DFT results

With PBEsol, we obtain for the (010) surface of orthorhombic PtPdGeSi (No. 26) (6.1 Å thick film) an average DOS within approximately ±0.2 eV of the Fermi level of 0.436 states/eV per atom.